* monoclinic Ga$_{2}$O$_{3}$, oxygen interstitial, total magnetization (μB): 0 for q = 0, 1 for q = -1, metastable minimum for q = 0: r²SCAN (remark: one charge is never the lowest (negative U); one vibration describes it poorly; the host also self-traps holes; such barriers missed their lab check, and real ones can be far lower) hole capture barrier E$_{b}$ (classical, CCD, initial charge state q = -1) 0.02 eV
* HfZrO4 in Pc, Ge on Hf's site, net spin 1 μB at charge +1 and 0 μB at charge 0: HISS (remark: the carrier changes its orbital on the way; the host also self-traps holes; from an extrapolated curve; such barriers missed their lab check, and real ones can be far lower) hole capture barrier E$_{b}$ (classical, CCD, initial charge state q = 0) 0.03 eV
* monoclinic HfO$_{2}$, substitutional niobium on the hafnium site neighboring a hydrogen interstitial, total magnetization (μB): 1 for q = -1, 2 for q = -2, metastable minimum for q = -1: HISS (remark: the pair isn't bound at some charges; such barriers missed their lab check, and real ones can be far lower) classical thermal barrier for electron capture from the 1D configuration-coordinate model, starting charge state -1 0.02 eV, non-radiative electron-capture barrier by Marcus theory, starting from charge state -1 0.02 eV
* 4H-SiC in P6$_{3}$mc, substitutional chlorine on the carbon site neighboring a hydrogen interstitial, hexagonal C site, spin moment 0 μB in charge state 0 and 1 μB in charge state -1: r²SCAN (remark: a lower electronic state was found; the carrier changes its orbital on the way; depends on the cell's size; such barriers missed their lab check, and real ones can be far lower) classical thermal barrier for electron capture from the 1D configuration-coordinate model, starting charge state 0 0.11 eV, non-radiative electron-capture barrier by Marcus theory, starting from charge state 0 0.09 eV, E$_{b}$ (Marcus), hole capture, q = -1 2.03 eV